First-principles data

crystal, space group, functional, gap slope with pressure [meV/GPa], computed gap slope with log volume [eV], hydrostatic bulk modulus [GPa]
monoclinic CaZrTi2O7, C2, r2SCAN, 25.1, -2.94, 117